gudmundite (FeSbS); rev-vdW-DF2; density ρ: 7.03 g cm⁻³; formation energy ΔE_cp relative to the most competing phases: -67 meV atom⁻¹; vs measured: density = 6.72 g/cm³ (gudmundite, mineral, specific gravity)